Formula & System & Functional & Remark & non-dissociative adsorption energy (negative if bound) [eV] \\
\hline
clean copper (111) surface & HfCl4 adsorbed on a full inhibitor layer of 2,2,6,6-tetramethyl-3,5-heptanedione (enol) (bound by Hthd → C11H19O2* + ½ H2; 1.3 per nm²), less one molecule per cell,, lateral cell area: 1.48 nm² & rev-vdW-DF2//r²SCAN+rVV10 & not checked against measurements & -1.04 \\
TiN(100) (clean surface) & bis(ethylcyclopentadienyl)ruthenium adsorbed on a full inhibitor layer of trimethoxy(propyl)silane (bound by Si(nPr)(OMe)3 → SiC5H13O2* + CH3O*; 1.7 per nm²), less one molecule per cell,, lateral cell area: 1.78 nm² & r²SCAN+rVV10 & not checked against measurements; its electronic state is in doubt & -1.08 \\